{"compound": "tetragonal Ga1 La1 Pt2 Si1", "space_group": "No. 129", "method": "r2SCAN meta-GGA", "EFG Vzz (La) [×10²¹ V/m²]": 7.50, "La quadrupolar asymmetry parameter ηQ": 0.00, "unsigned quadrupole coupling constant (QCC) of La [MHz]": 37.4, "highest-frequency La NQR line [MHz]": 8.01, "EFG Vzz (Ga) [×10²¹ V/m²]": -2.71, "Ga quadrupolar asymmetry parameter ηQ": 0.00}
{"compound": "orthorhombic Cu1 Ni2 Sc2", "space_group": "No. 71", "method": "r2SCAN meta-GGA", "mean Bader effective charge QB of Sc [e]": 1.51, "mean Bader effective charge QB of Ni [e]": -1.15, "mean Bader effective charge QB of Cu [e]": -0.71}
{"compound": "tetragonal Ge4 Hf1 Sc1 Zr4", "space_group": "No. 83", "method": "r2SCAN meta-GGA", "unsigned quadrupole coupling constant (QCC) of Hf [MHz]": 26.1, "highest-frequency Hf NQR line [MHz]": 5.59, "EFG Vzz (Zr) [×10²¹ V/m²]": 2.15, "Zr quadrupolar asymmetry parameter ηQ": 0.51, "unsigned quadrupole coupling constant (QCC) of Zr [MHz]": 9.16, "highest-frequency Zr NQR line [MHz]": 2.63}
{"compound": "orthorhombic Si1 Ti2 Zn5", "space_group": "No. 55", "method": "r2SCAN meta-GGA", "mean atomic volume [A^3/atom]": 14.3}